Calculated properties

K3Bi(PO4)2 (P21/m, no. 11)
functional: r2SCAN meta-GGA
average Bader volume per K atom: 18.1 Å³
average Bader volume per Bi atom: 16.9 Å³
average Bader volume per P atom: 2.8 Å³
average Bader volume per O atom: 15.5 Å³

Pd5Te (C2/m)
functional: r2SCAN meta-GGA
average Bader volume per Pd atom: 16.0 Å³
average Bader volume per Te atom: 17.5 Å³

intermetallic Sr2Ag3In4Ga (P-4m2, no. 115)
functional: r2SCAN meta-GGA
average Bader volume per Sr atom: 21.1 Å³
average Bader volume per Ag atom: 26.5 Å³
average Bader volume per In atom: 26.7 Å³
average Bader volume per Ga atom: 23.7 Å³

BaAsSe3 (Pna21, no. 33)
functional: r2SCAN+rVV10
average Bader volume per Ba atom: 27.2 Å³
average Bader volume per As atom: 19.6 Å³
average Bader volume per Se atom: 33.6 Å³

KHI (R3m, no. 160)
functional: r2SCAN+rVV10
average Bader volume per K atom: 22.1 Å³
average Bader volume per H atom: 7.8 Å³
average Bader volume per I atom: 58.9 Å³

intermetallic Ti2PtCu (I4/mmm, no. 139)
functional: r2SCAN meta-GGA
average Bader volume per Ti atom: 10.5 Å³
average Bader volume per Pt atom: 23.4 Å³
average Bader volume per Cu atom: 14.8 Å³

barium lanthanum selenide Ba2La3Se6 (C2/m, no. 12)
functional: r2SCAN+rVV10
average Bader volume per Ba atom: 28.7 Å³
average Bader volume per La atom: 22.8 Å³
average Bader volume per Se atom: 40.6 Å³

Ti5Ge3N (P63/mcm)
functional: r2SCAN meta-GGA
average Bader volume per Ti atom: 10.2 Å³
average Bader volume per Ge atom: 21.7 Å³
average Bader volume per N atom: 11.1 Å³

tetragonal Heusler Rh2MnSb
functional: r2SCAN meta-GGA
average Bader volume per Rh atom: 16.8 Å³
average Bader volume per Mn atom: 10.6 Å³
average Bader volume per Sb atom: 17.0 Å³

C10H12CdCl2CuN4O7 (P-1, no. 2)
functional: r2SCAN+rVV10
average Bader volume per Cu atom: 10.4 Å³
average Bader volume per Cd atom: 15.6 Å³
average Bader volume per C atom: 8.2 Å³
average Bader volume per O atom: 17.4 Å³
average Bader volume per N atom: 13.3 Å³
average Bader volume per H atom: 3.8 Å³

nickel germanide Ni5Ge2 (P63cm, no. 185)
functional: r2SCAN meta-GGA
average Bader volume per Ni atom: 10.9 Å³
average Bader volume per Ge atom: 12.8 Å³

lanthanum vanadium iridium silicide La2VIr4Si3 (P-4m2, no. 115)
functional: r2SCAN meta-GGA
average Bader volume per La atom: 19.5 Å³
average Bader volume per V atom: 10.7 Å³
average Bader volume per Ir atom: 23.0 Å³
average Bader volume per Si atom: 12.0 Å³

C12H14N4S2 (P-1, no. 2)
functional: r2SCAN+rVV10
average Bader volume per C atom: 9.1 Å³
average Bader volume per H atom: 6.4 Å³
average Bader volume per N atom: 15.5 Å³
average Bader volume per S atom: 24.9 Å³

Ba3Lu2O5Te (P4/mmm)
functional: r2SCAN meta-GGA
average Bader volume per Ba atom: 25.0 Å³
average Bader volume per Lu atom: 12.6 Å³
average Bader volume per O atom: 15.5 Å³
average Bader volume per Te atom: 46.6 Å³

lanthanum scandium iridium antimonide La2ScIr4Sb3 (P-4m2, no. 115)
functional: r2SCAN meta-GGA
average Bader volume per La atom: 21.7 Å³
average Bader volume per Sc atom: 11.0 Å³
average Bader volume per Ir atom: 24.5 Å³
average Bader volume per Sb atom: 20.9 Å³

Li2Ca3MgSi2N6 (C2/m, no. 12)
functional: r2SCAN meta-GGA
average Bader volume per Li atom: 3.0 Å³
average Bader volume per Ca atom: 12.2 Å³
average Bader volume per Mg atom: 5.5 Å³
average Bader volume per Si atom: 3.4 Å³
average Bader volume per N atom: 18.7 Å³

D024 ZrPd3 (P63/mmc)
functional: r2SCAN meta-GGA
average Bader volume per Zr atom: 12.5 Å³
average Bader volume per Pd atom: 17.2 Å³

tantalum aluminum boride Ta3AlB4 (Pmmm, no. 47)
functional: r2SCAN meta-GGA
average Bader volume per Ta atom: 13.6 Å³
average Bader volume per Al atom: 8.8 Å³
average Bader volume per B atom: 9.2 Å³

lithium rhodium phosphide LiRhP (P4/nmm, no. 129)
functional: r2SCAN meta-GGA
average Bader volume per Li atom: 3.7 Å³
average Bader volume per Rh atom: 17.2 Å³
average Bader volume per P atom: 24.0 Å³

intermetallic MgFe6Al6 (Immm, no. 71)
functional: r2SCAN meta-GGA
average Bader volume per Mg atom: 5.9 Å³
average Bader volume per Fe atom: 18.0 Å³
average Bader volume per Al atom: 11.0 Å³

intermetallic NbMnCoIr (Pmmm, no. 47)
functional: r2SCAN meta-GGA
average Bader volume per Nb atom: 12.9 Å³
average Bader volume per Mn atom: 11.0 Å³
average Bader volume per Co atom: 13.7 Å³
average Bader volume per Ir atom: 20.4 Å³

ZrAgSn (P63mc)
functional: r2SCAN meta-GGA
average Bader volume per Zr atom: 17.0 Å³
average Bader volume per Ag atom: 20.6 Å³
average Bader volume per Sn atom: 24.6 Å³

C8H16Cl2O2Pt (C2/c, no. 15)
functional: r2SCAN+rVV10
average Bader volume per Pt atom: 22.1 Å³
average Bader volume per H atom: 6.5 Å³
average Bader volume per C atom: 9.1 Å³
average Bader volume per O atom: 13.8 Å³
average Bader volume per Cl atom: 31.4 Å³

cobalt gold tantalum selenide Co2AuTa4Se12 (C2/m, no. 12)
functional: r2SCAN+rVV10
average Bader volume per Co atom: 11.2 Å³
average Bader volume per Au atom: 21.4 Å³
average Bader volume per Ta atom: 13.1 Å³
average Bader volume per Se atom: 26.0 Å³